Simulation summary

* monoclinic La8P4SeS2 (No. 12): rev-vdW-DF2 (remark: doubtful: it includes the strain energy of another functional's geometry) energy of mixing from La8P4S3 and La8P4Se3 in the C2/m structure -0.481 meV/atom